{"compound": "Cu on Ga's site with added H near the interface of amorphous Al2O3 on amorphous InGaZnO4", "system": "1.9 Å into the amorphous InGaZnO4 from interface 1", "method": "r²SCAN", "remark": "one site in one model; includes a wider rearrangement of the stack; not checked against measurements", "E_b (positive if bound) vs. interstitial H 4.7 Å into amorphous InGaZnO4, E_F at mid-gap of amorphous InGaZnO4 [eV]": 0.08}
{"compound": "O/RhSi(011) with Si termination (MnP-type, b < a < c setting)", "system": "slab area 1.58 × 10⁻¹⁴ cm² per cell", "method": "r²SCAN+rVV10//rev-vdW-DF2", "remark": "not checked against measurements; the surface itself rearranges; lies above a mixture of thinner and denser layers in rev-vdW-DF2; may be far too high, as forms that rebuild the surface were set aside", "integral formation energy per adsorbate at 13.3 nm⁻², referred to gaseous O2 [eV]": -2.58}
{"compound": "dissociative electron attachment to gas-phase MoH2Cl2 yielding H⁻ and MoHCl2", "method": "B2GP-PLYP-D3(BJ)//ωB97X-D3(BJ)", "remark": "not checked against measurements", "thermochemical reaction threshold ΔE(0 K) [eV]": 1.95}
{"compound": "pyrite-type rhodium diselenide", "system": "geometry optimized at the r²SCAN level", "method": "r²SCAN", "G/A (ballistic) across (001) [×10¹⁵ S/m²]": 0.601, "G/A (ballistic) across (110) [×10¹⁵ S/m²]": 0.621, "G/A (ballistic) across (111) [×10¹⁵ S/m²]": 0.624}
{"compound": "amorphous multicomponent oxide with In, Ga and Zn cations in a mole ratio of 2:1:1", "system": "In atom (neighbours O at 2.08, 2.12, 2.14, 2.18, 2.38 and 2.49 Å; nearest metal Ga at 3.06 Å; 2.59 Å from the defect) at interstitial H (charge +1; as a hydroxyl; nearest metals Zn at 2.6 Å, In at 2.6 Å, In at 2.6 Å, Zn at 3.0 Å and Ga at 3.0 Å)", "method": "LAK on r²SCAN geometries", "remark": "such values missed their lab check, which had only other elements; a learned potential made the glass", "quadrupole coupling constant C_Q of ¹¹⁵In [MHz]": 286, "EFG asymmetry parameter η": 0.57}
{"compound": "silylating agent trimethylchlorosilane adsorbed on unpassivated molybdenum (110)", "system": "coverage 0.89 per nm², reacted: split into SiC3H9 (on Mo) and Cl (on Mo), 1 Si-Cl bond opened", "method": "r²SCAN+rVV10", "remark": "this method missed its lab check; other products may be lower", "reactive chemisorption energy, gas-phase reference (negative = exothermic) [eV]": -2.64}
{"compound": "amorphous In2O3", "system": "O atom (bonded to 4 In; 3.40 Å from the defect) at interstitial H (charge -1; as a hydroxyl; nearest metals In at 2.6 Å, In at 2.6 Å, In at 2.8 Å, In at 2.9 Å and In at 3.0 Å)", "method": "r²SCAN", "remark": "not checked against measurements; a learned potential made the glass; it may ionize in a larger cell; metals trap two of the electrons, and in HSE06 such forms are almost never as stable as charge +1; includes a lasting rearrangement of the glass; without the cell's charged background, about 0.2 eV higher per unit of positive charge; with the core hole its sign may differ", "initial-state O 1s core-level binding energy shift relative to the O average in the defect-free film [eV]": 0.34, "initial-state ΔBE(O 1s) vs. the same atom without the defect [eV]": 0.12}
{"compound": "TaI5 adsorbed on the Al-terminated Al3Ta(110) surface", "method": "rev-vdW-DF2", "remark": "this method missed its lab check; some starts fell apart, so it may be short-lived", "adsorption energy, with more negative values meaning stronger binding [eV]": -2.69, "ΔE_f (vs. Ta(s), HI(g), H2(g)) [eV]": -6.06}
{"compound": "cleavage of chlorine from surface-bound AlCl2I, with AlClI and Cl both staying adsorbed, on Al3Ti(110) terminated by aluminum", "method": "harmonic transition-state theory on rev-vdW-DF2", "remark": "this method missed its lab check on barriers", "lg(k_fwd/s⁻¹) at 200 °C": 10.7, "lg(k_fwd/s⁻¹) at 300 °C": 11.0, "lg(k_fwd/s⁻¹) at 400 °C": 11.3, "300 °C reverse rate constant per site at unit coverages, log10(k/s⁻¹)": 11.9, "log10 of the reactive sticking probability at 300 °C": 0.0}
{"compound": "Ir(acac)(CO)2 adsorbed on Ir(211)", "system": "acac: acetylacetonate", "method": "detailed balance with unit sticking on r²SCAN+rVV10//rev-vdW-DF2", "remark": "the same calculation in rev-vdW-DF2 missed its lab check on binding energies", "log10 k_des(200 °C) in s⁻¹": -36.0, "log10 k_des(300 °C) in s⁻¹": -26.6, "log10 k_des(400 °C) in s⁻¹": -20.0}
{"compound": "CHCHCCHC + O → CCHCCHC + OH reaction with all species adsorbed on Rh(111)", "method": "harmonic transition-state theory on r²SCAN+rVV10//rev-vdW-DF2", "remark": "the same calculation in rev-vdW-DF2 missed its lab check on barriers; the slab's lower magnetic state isn't used", "200 °C forward rate constant per site at unit coverages, log10(k/s⁻¹)": -4.5, "300 °C forward rate constant per site at unit coverages, log10(k/s⁻¹)": -1.4, "400 °C forward rate constant per site at unit coverages, log10(k/s⁻¹)": 0.8, "300 °C reverse rate constant per site at unit coverages, log10(k/s⁻¹)": 2.7}
{"compound": "adsorbed HfBr4 on the O-terminated TiN(111) surface, where O fully occupies the next N layer and every third O carries one H", "system": "non-dissociative adsorption, θ = 1.08 nm⁻²", "method": "r²SCAN+rVV10", "remark": "an idealized termination", "net atoms-in-molecules (Bader) charge on the adsorbate [e]": 0.00, "change in surface work function due to the adsorbate [eV]": 2.04}
{"compound": "amorphous Ga-Zn oxide (Ga:Zn = 1:2)", "system": "O atom (bonded to 2 Ga and 1 Zn; 2.74 Å from the defect) at interstitial H (charge -1; as H on metal; nearest metals Zn at 1.6 Å, Zn at 1.8 Å, Zn at 2.8 Å, Zn at 3.2 Å and Ga at 3.3 Å)", "method": "r²SCAN", "remark": "not checked against measurements; a learned potential made the glass; usually not the lowest form at this charge; includes a lasting rearrangement of the glass; without the cell's charged background, about 0.2 eV higher per unit of positive charge; with the core hole its sign may differ", "initial-state O 1s core-level binding energy shift relative to the O average in the defect-free film [eV]": -0.17, "initial-state ΔBE(O 1s) vs. the same atom without the defect [eV]": -0.22}
{"compound": "amorphous InGaZnO4 of low density (5.24 g/cm³)", "system": "O atom (bonded to 2 Ga and 2 Zn; 3.13 Å from the defect) at an O vacancy (charge 0; the missing O was bonded to 2 Ga and 1 Zn; nearest metals Ga at 1.7 Å, Ga at 1.8 Å, Zn at 1.9 Å, Zn at 2.9 Å and Zn at 3.6 Å)", "method": "HSE06 on r²SCAN geometries", "remark": "such values missed their lab check; a learned potential made the glass; the sign means little, as η is near 1", "C_Q(¹⁷O) [MHz]": -2.15}
{"compound": "PtSbSe", "space_group": "P2_13", "system": "geometry optimized at the r²SCAN level", "method": "PBEsol + Boltzmann transport with a constant mean free path", "remark": "not checked against measurements", "orbital magnetoresistance with the field perpendicular to the current (three-axis average, field × mean free path = 100 T nm) [%]": 1.5, "orbital magnetoresistance with the field perpendicular to the current (three-axis average, field × mean free path = 1000 T nm) [%]": 44, "longitudinal orbital magnetoresistance Δρ/ρ at Bℓ = 100 T nm, averaged over three axes [%]": 0.60, "longitudinal orbital magnetoresistance Δρ/ρ at Bℓ = 1000 T nm, averaged over three axes [%]": 19}
{"compound": "dissociative (e,2e) reaction of gas-phase RuO3 leading to neutral RuO2 and the O⁺ ion", "method": "r²SCAN-D4//ωB97X-D3(BJ)", "remark": "not checked against measurements", "thermochemical reaction threshold ΔE(0 K) [eV]": 18.72}
{"compound": "aniline adsorbed on bare wurtzite ZnO(10-10)", "system": "non-dissociative adsorption, θ = 0.75 nm⁻²", "method": "HSE06-D3//r²SCAN+rVV10", "E_ad (negative values indicate attraction to the surface) [eV]": -1.87}
{"compound": "otherwise H-covered Si(001)-2×1", "system": "reaction AsH2* + H* → AsH* + H2(g) (elimination from an adsorbed fragment; the group's H leaves with the other site's H) at neighbouring atoms of two dimers in one row (Si-AsH2 and Si-H), 2.36 nm² cell", "method": "rev-vdW-DF2//r²SCAN+rVV10", "remark": "not checked against measurements; a spin crossing wasn't calculated; its electronic state is in doubt; the path's product lies well above the lowest; the saddle may be that of another motion", "reverse activation barrier measured from the adsorbed final state [eV]": 0.01}
{"compound": "a-HfO2 with a surface OH coverage of 6.7 per nm²", "system": "reaction O-[C4H12NSi]* + HfCl4 → O-HfCl3* + [C4H12NSi]Cl at a full inhibitor layer of bis(dimethylamino)dimethylsilane (bound by SiMe2(NMe2)2 + H* → SiC4H12N* + C2H7N; 1.7 per nm²), less one molecule per cell,, 1.19 nm² of surface per supercell", "method": "HSE06-D3(BJ)//r²SCAN+rVV10", "remark": "not checked against measurements; one patch of a glass that a learned potential made; other bonds change too", "reaction energy with the products still adsorbed, referenced to the separated reactants [eV]": -0.92, "energy of the separated products relative to the separated reactants [eV]": -0.25}
{"compound": "silanol-terminated SiO2 (α-cristobalite, (101) face) with 4.9 single ≡Si–OH sites per nm²", "system": "O atom (in C4H12NO3Si; bonded to C and O; accepting an H bond from O) of the adsorbed product of the step O-SiMe2(NMe2)* + O3 → O-SiMe(NMe2)(CH2-OOOH)* (earlier: SiMe2(NMe2)2 binds at O-H and loses NMe2 as HNMe2), surface coverage 0.61 nm⁻²", "method": "r²SCAN ΔSCF on r²SCAN+rVV10 geometries", "remark": "not checked against measurements; the product may have lower forms", "O 1s binding energy shift relative to O bonded to O in gas-phase O3 [eV]": -2.44, "initial-state component of the O 1s binding-energy shift with respect to O bonded to one other O in the free O3 molecule [eV]": -0.68, "O 1s binding-energy shift due to final-state effects (relative to O bonded to O in O3 gas) [eV]": -1.76}
{"compound": "adsorbate-free (111) surface of CoSi2 with Si/Co/Si as its top three atomic layers", "system": "Zn atom (in C2H5Zn; bonded to C, and to 3 Si and 2 Co of the surface) of reacted ZnEt2 (split into C2H5Zn (on Co and Si) and C2H5 (on Si)), surface coverage 0.91 nm⁻²", "method": "r²SCAN ΔSCF on r²SCAN+rVV10 geometries", "remark": "its lab check passed, but had no case like this; its calibration, in a metal, may not carry over; other products may be lower", "binding energy of the Zn 2p3/2 photoemission line (zero at the Fermi level, calibrated using one measured line) [eV]": 1020.81}
{"compound": "O₂Ge≡Ge• centre near the GeO2/Ge(001) interface, model 2", "system": "1.1 Å into the amorphous GeO2 from interface 1, total charge 0, reaction: Ge• + H2O → Ge-OH + H", "method": "HISS", "remark": "one path at one site in one model; the released atom ends up bonded, not free; an end point may not be fully relaxed; may include a change elsewhere in the stack; more than one step, with one saddle converged; not checked against measurements", "relative energy of the transition state (zero: separated neutral dangling bond and H2O gas molecule) [eV]": 1.39}
{"compound": "gaseous Ru(allyl)2(CO)2⁻", "system": "doublet, rearranged, anion of: bis(allyl)dicarbonylruthenium", "method": "ωB97X-D3(BJ)", "Ru partial atomic charge (Hirshfeld) [e]": 0.28, "Hirshfeld spin population on the Ru atom": 0.50}
{"compound": "acetic acid adsorbed on fluorinated rutile TiO2(110), with 5.2 terminal F and 5.2 bridging F per nm²", "system": "non-dissociative adsorption, θ = 0.87 nm⁻²", "method": "r²SCAN+rVV10", "remark": "not checked against measurements; depends on the slab's thickness; the surface is metastable, as it has a lower form", "E_ad (negative values indicate attraction to the surface) [eV]": -0.60}